Simulation summary

In4S2TeSe3 (space group P1) | HSE06 hybrid DFT (remark: doubtful: it includes the strain energy of another functional's geometry) | energy relative to the composition-weighted average of In2STe2 and In2SSe2 in their Imm2 forms: 4.582 meV/atom
rhombohedral CaCrF6 (space group R-3m) | r2SCAN meta-GGA | net magnetic moment μ: 0.25 μ_B/atom
La2CoGaSb (space group P4/mmm) | HISS | computed energy gap: 0.00 eV
hexagonal ordered RbAgSe0.5Te0.5 (space group P-6m2), biaxial ε∥ = -2%, (10-10) plane | PET-MAD-S 1.6 (machine-learned potential) | frequency of the lowest Γ-point optical mode (negative values denote imaginary frequencies): 41.13 cm^-1
rhombohedral Al5N2P3 (space group R3m), uniaxial strain ε = -2.4% along [11-20] | HSE06 hybrid DFT | computed minimum direct band gap: 0.356 eV | strain energy per atom: 4.597 meV/atom | uniaxial tensile stress (negative in compression): -3.982 GPa
tetragonal As2BaCuZn (space group I-4m2) | DFT (PBEsol) | formation energy from the elements: -0.58 eV/atom
YScIn2N4 (space group P4/mmm) | optB86b-vdW (remark: doubtful) | frequency of the lowest Γ-point optical mode (negative values denote imaginary frequencies): -83.32 cm^-1
cubic Ru2Si (space group Fm-3m) | DFT (PBEsol) | frequency of the lowest Γ-point optical mode (negative values denote imaginary frequencies): 190.4 cm^-1
Rh3CoGa2 (space group P-3m1) | DFT (PBEsol) | near-Fermi-level density of states (DOS, window half-width ≈ 0.2 eV): 1.057 states/eV per atom | spin polarization ratio near the Fermi energy: -77.46 % | G_VRH: 79.60 GPa | Hill-averaged Young's modulus: 213.4 GPa | stiffness matrix element C11: 343.2 GPa | stiffness matrix element C12: 177.9 GPa
hexagonal MoP | DFT (PBEsol) | near-Fermi-level density of states (DOS, window half-width ≈ 0.2 eV): 0.388 states/eV per atom | mean magnitude of the group velocity on the Fermi surface: 6.255 10⁵ m/s | direction-averaged Drude plasma frequency: 5.564 eV | in-plane Drude plasma frequency: 5.273 eV | ωp ∥ c: 6.105 eV | direction-averaged resistivity scaling figure of merit (ρ0λ): 11.03 10⁻¹⁶ Ω m²
Si5C2Ge3 (space group Cm) | HSE06 hybrid DFT | computed energy gap: 0.00 eV
tetragonal ordered Na0.5Li1.5Se (space group P-4m2) | DFT (PBEsol) (remark: without LO-TO splitting) | highest Γ-point phonon frequency: 408 cm^-1
GaAl3 (space group Cmmm) | DFT (PBEsol) | formation energy from the elements: 0.01 eV/atom
monoclinic ordered BiSeI0.5Br0.5 (space group Pm) | rVV10 | G_VRH: 10.32 GPa | Hill-averaged Young's modulus: 26.89 GPa | VRH Poisson's ratio: 0.302
monoclinic Al3P3S3Tl2 (space group Pm) | DFT (PBEsol) (remark: without LO-TO splitting) | highest Γ-point phonon frequency: 495 cm^-1
cubic CdLa3O (space group Pm-3m) | WC | frequency of the lowest Γ-point optical mode (negative values denote imaginary frequencies): 71.37 cm^-1